Computed values

We ran r²SCAN+rVV10 on MoCl5 adsorbed on a full inhibitor layer of aniline (bound by aniline → C6H6N* + H*; 1.7 per nm²), less one molecule per cell, on bare amorphous HfO2 (1.19 nm² cell) (remark: one patch of a glass that a learned potential made; the reference layer relaxed to a lower form) and found that its nearest-neighbour distance from the molecule's Cl to surface Hf is 2.61 Å, its nearest-neighbour distance from the molecule's Mo to surface O is 2.08 Å, its h(Mo) of the precursor above the uppermost heavy atom of the unperturbed layer is -1.2 Å and its Q_Bader(adsorbate) is -0.90 e.